1. NbTiO₄ (I-4m2, #119), +2.25% shear strain between [100] and [001]: SCAN density of states within about 0.2 eV of the Fermi level 0.386 states/eV per atom, spin polarisation near the Fermi level 77.46 %, largest spin moment on one atom 0.508 μB
2. B2 MgY (Pm-3m): DFT-r2SCAN density of states within about 0.2 eV of the Fermi level 1.133 states/eV per atom, mean Fermi velocity 3.420 10⁵ m/s
3. Zr2NbSi2 (P4/mbm), -1.2% uniaxial strain along [110]: DFT-PBEsol density of states within about 0.2 eV of the Fermi level 0.409 states/eV per atom, energy relative to the unstrained cell 2.313 meV/atom, uniaxial stress, positive in tension -3.302 GPa
4. Mo₂TaS₄ (C2/m, #12), on the lattice of VMo2S4: SCAN density of states within about 0.2 eV of the Fermi level 0.458 states/eV per atom
5. Ru₄La₂GeSb₃ (P-4m2, #115): DFT (LDA) (remark: doubtful) density of states within about 0.2 eV of the Fermi level 0.762 states/eV per atom
6. ordered Hf₀.₅Zr₀.₅SeTe (P-3m1, #164), on the lattice of HfTiSe2Te2: HSE06+D3(BJ) (remark: doubtful) density of states within about 0.2 eV of the Fermi level 0.199 states/eV per atom
7. TiCoAl2 (P4/mmm): mBEEF density of states within about 0.2 eV of the Fermi level 0.630 states/eV per atom, mean Fermi velocity 3.695 10⁵ m/s
8. Au₆CeSi₂ (P4/mmm, #123): PBEsol+SOC (remark: doubtful) density of states within about 0.2 eV of the Fermi level 1.047 states/eV per atom
9. CoTi₃Hf₃Sb₂ (P-62m, #189): SG4 density of states within about 0.2 eV of the Fermi level 0.743 states/eV per atom, shear modulus (Hill average) 70.78 GPa, Young's modulus (Hill average) 180.5 GPa, elastic constant C11 234.2 GPa, elastic constant C12 104.6 GPa, elastic constant C13 84.59 GPa
10. MoCdN₂ (P6₃mc, #186): BLYP density of states within about 0.2 eV of the Fermi level 0.180 states/eV per atom
11. Zn₇Ta (Fm-3m, #225), +3% uniaxial strain along [111], other dimensions held: OFR2 density of states within about 0.2 eV of the Fermi level 0.285 states/eV per atom, uniaxial stress, positive in tension 5.085 GPa
12. AgPt₃ (Pmm2, #25): DFT (LDA) density of states within about 0.2 eV of the Fermi level 1.253 states/eV per atom, mean Fermi velocity 3.033 10⁵ m/s
13. Zn₃AuCd₂ (R-3m, #166), +2% biaxial strain in the (0001) plane: BEEF-vdW density of states within about 0.2 eV of the Fermi level 0.246 states/eV per atom
14. 1T-TiSe2 (P-3m1): vdW-DF density of states within about 0.2 eV of the Fermi level 0.279 states/eV per atom, mean Fermi velocity 2.721 10⁵ m/s
15. WRh3 (Pm-3m): HSEsol density of states within about 0.2 eV of the Fermi level 0.496 states/eV per atom, mean Fermi velocity 5.163 10⁵ m/s, shear modulus (Hill average) 184.8 GPa, Young's modulus (Hill average) 471.2 GPa, energy relative to the P63/mmc structure 51.40 meV/atom, Poisson's ratio (Hill average) 0.275
16. MnPt7 (Cmmm), +1.5% biaxial strain in the (001) plane, other dimensions held: DFT-PBEsol density of states within about 0.2 eV of the Fermi level 1.248 states/eV per atom, spin polarisation near the Fermi level 19.80 %, largest spin moment on one atom 3.704 μB, energy relative to the unstrained cell 10.89 meV/atom, mean in-plane stress, positive in tension 7.719 GPa